Simulation summary

quartz (silica) in P3$_{2}$21, C replacing O neighboring C replacing Si, charge 0, C1 symmetry, local vibrational mode: the 3rd highest of 3, in a phonon gap / r²SCAN / share of the mode's kinetic energy (on an O 1.34 Å from the defect's C) 0.05 / share of the mode's kinetic energy (on a Si 1.89 Å from the defect's C) 0.02 / angle of the motion from the c axis (for the defect's C nearest to C) 85 degrees